C12H12Cl4Cu2N6 in C2/c by r2SCAN+rVV10 => ΔE to next VB (same spin) 0.00 eV
tetragonal As2 Cs2 O8 Th1 in I4₁/amd by r²SCAN => G-modulus 27.3 GPa, elastic modulus 72.5 GPa, transverse contraction ratio 0.33, density 5.12 g/cm3, inverse volume compressibility 69.5 GPa, universal anisotropic index 0.60
orthorhombic Ba3 In2 O9 Te1 in Immm by r²SCAN => m*_DOS (electrons) 0.24 m₀, effective DOS Nc (T = 300 K) 2.9e+18 cm^-3, energy of the next conduction band above the lowest one 2.87 eV, hole effective mass mh* 1.3 m₀, density of states effective mass of holes 3.7 m₀, effective DOS Nv (T = 300 K) 1.8e+20 cm^-3
orthorhombic Ag1 Ca3 Pd3 in Cmcm by r²SCAN => spectral width of the indefinite-permittivity range 0.00 eV, interband ε2 averaged over 800–2500 nm 28
monoclinic Fr2 I5 Na3 in C2/m by r2SCAN+rVV10 => avg. Bader vol. (Fr) 45.3 Å^3, avg. Bader vol. (Na) 10.9 Å^3, avg. Bader vol. (I) 60.0 Å^3
tetragonal B2 Ir1 Ti2 in P4/mbm by r²SCAN => reflectance at 450 nm 45 %, reflectance at 550 nm 51 %, reflectance at 633 nm 59 %, reflectance at 650 nm 59 %
Co3Ni in P63/mmc by r²SCAN => avg. Bader vol. (Co) 10.5 Å^3, avg. Bader vol. (Ni) 10.9 Å^3
trigonal F8 Hg1 K3 Li2 in P3̄m1 by r²SCAN => mercury site moment 0.24 μ_B
hexagonal CuCrO₂ (copper(I) chromite) in P6₃/mmc by r2SCAN+U shifted to the HSE06 gap => refractive index n (λ → ∞) 2.40, ε∞ 5.74, index of refraction at 589 nm 2.53, birefringence Δn at long wavelengths 0.201, optical birefringence at 589 nm 0.257, Abbe number (νd) 14
tetragonal As1 Cu1 O4 in I4₁md by r2SCAN shifted to the HSE06 gap => ordinary-ray index of refraction at a wavelength of 589 nm 3.75, refractive index along the c axis at 589 nm 3.20
orthorhombic Au1 Cu4 Ga2 in Immm by r²SCAN => total DOS at the Fermi energy calculated with SOC 0.31 per eV per atom
rhombohedral F6 Fr2 Tl1 V1 in R3̄m by r2SCAN+U => energy above hull (E_hull) 0.0 meV/atom, density 6.71 g/cm3, formation energy with SOC -2.900 eV/atom
orthorhombic Al1 Ga2 Sr1 in Pnma by r²SCAN => bare intraband plasma frequency ħω_p 3.25 eV, smallest principal Drude plasma energy ħω_p 1.93 eV, lowest plasmon frequency 12.67 eV, solar absorptance of an opaque sample 46 %, luminous transmittance of a 10 nm thick film 17 %, spectral width of the indefinite-permittivity range 0.19 eV
monoclinic Ba1 Pa1 Rb2 Se4 in P2/m by r2SCAN+rVV10 => energy above hull (E_hull) 16 meV/atom, atomization energy per atom 4.50 eV/atom, density 5.12 g/cm3, formation energy with SOC -1.806 eV/atom
Ti5Ru6Sn in Immm by r²SCAN => formation energy per atom -0.77 eV/atom
tetragonal B4 Pr1 Rh4 in P4₂/nmc by r²SCAN => G-modulus 101 GPa, elastic modulus 264 GPa, transverse contraction ratio 0.31, density 9.18 g/cm3, inverse volume compressibility 235 GPa, universal anisotropic index 0.43
CrTi3Sn2(PO4)6 in R3 by r2SCAN+U => ΔE to next VB (same spin) 2.27 eV, magnitude of the VBM offset between spin channels 2.54 eV
Pd3Cu2Si in Cmmm by r²SCAN => EFG Vzz (Si) 1.49 ×10²¹ V/m², silicon electric field gradient (EFG) asymmetry parameter 0.87
cubic As3 Ba1 Ni3 in Pm3̄n by r²SCAN => arsenic electric field gradient (EFG) asymmetry parameter 0.00, absolute value of the nuclear quadrupole coupling constant of arsenic 27.3 MHz, highest nuclear quadrupole resonance frequency of arsenic 13.7 MHz
monoclinic O5 Ti2 V1 in C2/c by r2SCAN+U shifted to the HSE06 gap => calculated energy difference ΔE (absorption onset minus band gap) 0.11 eV, absorption threshold for vertical transitions at α = 10 μm⁻¹ 1.44 eV, direct absorption coefficient at 589 nm 29 per μm, ideal PCE at 0.5 μm absorber thickness (direct transitions only) 29.0 %
triclinic O13 Te5 Y2 in P1̄ by r2SCAN+rVV10 => average volume per atom 15.1 Å^3/atom
orthorhombic Au2 Mg1 in Cmcm by r²SCAN => worst-axis resistivity scaling figure of merit ρ0 × λ 13.0 ×10⁻¹⁶ Ω m²
orthorhombic Cs2 F4 Sn1 in Cmcm by r²SCAN => average volume per atom 26.0 Å^3/atom
cubic Au1 Mn2 Se4 in Fd3̄m by r²SCAN => net spin moment 1.00 μB per atom
orthorhombic Cs1 Na1 S3 Zr1 in Cmcm by r2SCAN + spin-orbit coupling => SOC-induced valence-band spin splitting 0.00 meV, coefficient α of the SOC-induced valence-band spin splitting 0.00 eV Å, spin-splitting energy ΔE (CB) 0.00 meV, spin-splitting coefficient αCB 0.00 eV Å
tetragonal Ga3 Ni1 Pt4 Y2 in P4̄m2 by r²SCAN => worst-axis resistivity scaling figure of merit ρ0 × λ 24.2 ×10⁻¹⁶ Ω m²
rhombohedral Ir3 K2 Np1 O12 in R3̄m by r²SCAN => Np 6d projected DOS at the Fermi level (states/eV per Np atom) 0.018, Np 5f projected DOS at the Fermi level (states/eV per Np atom) 0.13, Ir 5d projected DOS at the Fermi level (states/eV per Ir atom) 0.66, O 2p projected DOS at the Fermi level (states/eV per O atom) 0.16
CaPd2Zn3 in Cmcm by r²SCAN => minimum palladium–zinc bond distance d_min 2.52 Å, minimum Zn–Zn interatomic distance 2.53 Å, minimum calcium–zinc bond distance d_min 3.15 Å
trigonal Ca1 Cl6 In1 Np1 in P3̄1c by r2SCAN+rVV10 => neptunium site moment 3.68 μ_B
triclinic C₁₂H₁₈O₄ in P1̄ by r2SCAN+rVV10 => m*_DOS (electrons) 19 m₀, effective DOS Nc (T = 300 K) 2e+21 cm^-3, energy of the next conduction band above the lowest one 0.22 eV, hole effective mass mh* 23 m₀, density of states effective mass of holes 14 m₀, effective DOS Nv (T = 300 K) 1.3e+21 cm^-3
tetragonal La2 Pt3 Sc1 Sn4 in P4̄m2 by r²SCAN => DOS at EF 0.39 per eV per atom
monoclinic Ir1 Mn3 Sc2 in C2/m by r²SCAN => magnetisation μ0M 0.28 T, spin polarization at the Fermi level 0.0 %